MoIr5Pt2 (R-3m)
functional: r2SCAN meta-GGA
atomic volume: 14.6 A^3/atom